Simulation summary

* Cu2NiSn (P4/mmm, tetragonal), under uniaxial strain of -4.5% in the [110] direction: GGA-PBEsol (remark: without LO-TO splitting) highest-frequency Γ mode without LO–TO splitting 273 1/cm
* Y3ScIn4O12 (Pm, monoclinic): GGA-PBEsol (remark: without LO-TO splitting) highest-frequency Γ mode without LO–TO splitting 610 1/cm
* Sc2CS (P-4m2, tetragonal): GGA-PBEsol (remark: without LO-TO splitting) highest-frequency Γ mode without LO–TO splitting 555 1/cm
* Hf4SnS8Te2 (P3m1): r2SCAN+rVV10 (remark: without LO-TO splitting) highest-frequency Γ mode without LO–TO splitting 325 1/cm
* Mg2Sn2SiO8 (C2/m, monoclinic): MACE-MPA-0 (machine-learned potential) (remark: without LO-TO splitting) highest-frequency Γ mode without LO–TO splitting 796 1/cm
* V2PdAu (P4/mmm, tetragonal): LDA (remark: without LO-TO splitting) highest-frequency Γ mode without LO–TO splitting 243 1/cm
* MnPtPd2 (P4/mmm): GGA-PBEsol (remark: without LO-TO splitting) highest-frequency Γ mode without LO–TO splitting 229 1/cm
* C24H20O4 (P21/c, monoclinic), at a pressure of 4 GPa: rVV10 (remark: without LO-TO splitting) highest-frequency Γ mode without LO–TO splitting 3192 1/cm